DFT results

Task: estimate the the study of a defect (r²SCAN+rVV10, against HSE06's band edges) result for an Ag_i center in monoclinic Ga2Se5 in C2/m.
Answer: ΔHf of the defect at EF = E_VBM + Eg/2 in its most favorable growth limit 0.69 eV and formation energy of the interstitial with the Fermi level at midgap, referenced to the pure element 0.36 eV

Q: What does DFT-r2SCAN give for the (041) surface of LiAg4Sb in Cmmm?
A: The vacuum work function is 4.13 eV.

Task: estimate the the study of a defect (r²SCAN, along one configuration coordinate) result for a N_O center in hexagonal Ba3Te2O9 in P63/mmc.
Answer: Huang–Rhys parameter S of the defect center 20.8 and room-temperature spectral width of the acceptor emission 0.636 eV

Task: estimate the r²SCAN+rVV10 result for tetragonal ZnAuSc2 in P4/mmm.
Answer: K0 104 GPa